Computed values

Q: What does TASK give for Al₃ScO₆ (space group R3̄, rhombohedral)?
A: The calculated band gap is 6.3 eV.

Task: estimate the r2SCAN+rVV10 result for Al₂Te₅ (space group Cmc2₁, orthorhombic).
Answer: crystallographic density Dx 4.970 g cm⁻³, average nearest-neighbor distance ⟨dNN⟩ 2.668 Å, lattice parameter along the a axis 4.168 Å, lattice parameter b 16.04 Å, unit cell dimension c 13.84 Å and average distance from the Al site to its 4 nearest neighbors 2.656 Å

Q: What does PET-OMat-S (machine-learned potential) give for Pd₄Ge (space group P1̄, triclinic)?
A: The mean atomic volume is 15 Å³/atom.

Q: What does GGA-PBEsol give for Ta3PdNi2 (space group P4/mmm)?
A: The K0 is 227 GPa.

Q: What does PET-OMat-S (machine-learned potential) give for Ta2GaSi (space group P63/mmc)?
A: The lowest ω_opt(Γ) (< 0 if imaginary) is 78.48 cm-1.

Task: estimate the HSE06 hybrid DFT result for FeCo3Si2 (space group C2/m) (at 2.5 GPa) (remark: doubtful).
Answer: magnetic moment 1.2 Bohr magnetons per atom

Task: estimate the MS-PBEl result for HfMoS₃Te (space group P3m1, trigonal).
Answer: DOS near EF (about ±0.2 eV) 0.420 states/eV per atom

Task: estimate the MS0 result for CaPd₂SiP (space group I4mm, tetragonal) (+0.5% uniaxial strain along [100]).
Answer: DOS near EF (about ±0.2 eV) 0.415 states/eV per atom